First-principles data

Q: What does r2SCAN+rVV10 give for an O atom (in C3H8O2V; bonded to V) of the adsorbed product of the step O-VO(OiPr)2* → O-VHO(OiPr)* + Me2C=O (earlier: VO(OiPr)3 binds at O-H and loses OiPr as iPrOH) on α-cristobalite SiO2(101) slab with single (Q3) silanols at a coverage of 4.9 nm⁻² (coverage 0.61 per nm²) (remark: the product may have lower forms)?
A: The d_O-V is 1.57 Å and the vertical position with respect to the top non-H surface atom prior to adsorption is 2.0 Å.

Q: What does PBEsol on rescaled r2SCAN geometries give for decohesion between adjacent (101) planes in O2Zr [P4_2/nmc] (tetragonal structure, cut between atomic planes 1.17 Å apart, with O outermost on both sides) (remark: not checked against measurements)?
A: The ideal work of separation to form two surfaces relaxed with (1×1) periodicity is 2.35 J/m^2, the ideal work of separation W_sep to create two unrelaxed surfaces is 2.60 J/m^2 and the rigid-block cohesive strength estimated at the separation of maximum traction in r2SCAN is 24.1 GPa.